## baddeleyite-type HfO2, Cu_i defect, charge -1, atom: Hf with 7 O at 2.09 to 2.31 Å and 1 Cu at 2.54 Å, 2.5 Å from the defect
HSE06 ΔSCF on r2SCAN geometries results
remark: such values missed their lab check, which had only other elements; the frozen core may make Hf's shifts 10 to 20% too large
core-level Hf 4f binding-energy shift (relative to the perfect crystal): -1.38 eV

## amorphous SiO2 with a monoclinic HfO2(001) overlayer, Hf atom (bonded to 2 H at 2.02 Å and 6 O at 2.10 to 2.40 Å; bonded to the added H; 1.4 Å into the monoclinic HfO2 from the interface) at an O vacancy with added 2 H (charge 0; 1.2 Å into the monoclinic HfO2 from the interface) in a stack
HSE06 ΔSCF results
remark: atoms' shifts narrowly missed their lab check; one small model of the interface; the frozen core made Hf's shifts 21% too large in test molecules
core-level Hf 4f binding-energy shift (relative to the same atom without the defect): -0.20 eV

## TiN(001)/monoclinic HfO2(010)/TiN(001) capacitor with excess oxygen (3.7 atoms/nm²), Hf atom (bonded to 5 O at 1.90 to 2.31 Å; 2.3 Å from the defect's centre; 3.0 Å into the monoclinic HfO2(010) from the electrode's outer plane) at an O vacancy (2.0 Å into the monoclinic HfO2(010) from the electrode's outer plane) in a stack
PBEsol ΔSCF on r2SCAN geometries results
remark: atoms' shifts narrowly missed their lab check; one small model of the interface; a lower structure may be missing; a final state screened by an electron from the metal, up to 1 eV under the poorly screened one; the frozen core made Hf's shifts 21% too large in test molecules
core-level Hf 4f binding-energy shift (relative to the same atom without the defect): 0.00 eV
initial-state part of the Hf 4f shift (relative to the same atom without the defect): 0.27 eV
final-state (screening) part of the Hf 4f shift (relative to the same atom without the defect): -0.27 eV